Calculated properties

| Formula | Symmetry | Method | Reflectivity at 450 nm [%] | Reflectivity at 550 nm [%] | Reflectivity at 633 nm [%] | Reflectivity at 650 nm [%] |
|---|---|---|---|---|---|---|
| Zr5GaBi3 | P6_3/mcm, no. 193 | DFT-r2SCAN | 47 | 49 | 54 | 55 |
| Ca2IrGa7 | P-4m2 | DFT-r2SCAN | 61 | 60 | 61 | 59 |